Computed values

HfZrO4 [P-4m2]
functional: HSE06@PBE
calculated direct band gap: 6.431 eV